First-principles data

| Compound | Space group | Theory | Result |
|---|---|---|---|
| calcium titanium oxide (CaTi2O4) | No. 62 | r2SCAN+U | electron effective mass m_e* along the a direction 2.0 m_e; b-axis electron effective mass 3.5 m_e; effective electron mass in the c direction 8.0 m_e |
| double perovskite Sr2LuRuO6 | - | r²SCAN | b-axis electron effective mass 0.57 m_e; electron effective mass m_e* along the a direction 0.68 m_e |
| thallium silver rhodium fluoride (TlAg2RhF6) | No. 148 | r²SCAN | m_e* in the ab plane 0.78 m_e; effective electron mass in the c direction 1.0 m_e |
| Na2MgS2 | Ibam | r²SCAN | effective electron mass in the c direction 0.29 m_e; electron effective mass m_e* along the a direction 0.30 m_e; b-axis electron effective mass 0.34 m_e |
| RbAlAs2O7 | P-1 | r²SCAN | effective mass of electrons (41° from the normal to the a–c plane) 0.47 m_e; conduction-band effective mass at 33° from the normal to the (001) plane 0.49 m_e; electron m* at 47° relative to the a axis 0.57 m_e |
| RbY5Se8 | C2/m | r2SCAN+rVV10 | b-axis electron effective mass 0.28 m_e; m_e* at 31° from [101] 1.3 m_e; m_e* at 10° from [10−1] 2.4 m_e |
| strontium indium neptunium bromide (SrIn2NpBr8) | No. 10 | r2SCAN+rVV10 | b-axis electron effective mass 18 m_e; electron effective mass m* along a direction tilted 2° from the reciprocal axis a* 25 m_e |
| CmCoH6 | R-3m | r²SCAN | m_e* in the ab plane 0.56 m_e; effective electron mass in the c direction 0.53 m_e |
| Hg3CdCl8 | R-3m | r2SCAN+rVV10 | m_e* in the ab plane 0.39 m_e; effective electron mass in the c direction 0.41 m_e |
| (NS2)(AsF6) | C2/m | r2SCAN+rVV10 | electron effective mass m* along a direction tilted 5° from the reciprocal axis a* 1.4 m_e; b-axis electron effective mass 3.3 m_e; electron effective mass at 5° from the c axis 30 m_e |
| TaS2Br2 | No. 2 | r2SCAN+rVV10 | m_e* at 10° from [110] 0.68 m_e; m_e* at 2° from [1−10] 2.8 m_e; conduction-band effective mass at 9° from the normal to the (001) plane 8.5 m_e |
| Cs2PoBr2Cl4 | No. 139 | r2SCAN+rVV10 | m_e* in the ab plane 0.69 m_e; effective electron mass in the c direction 0.42 m_e |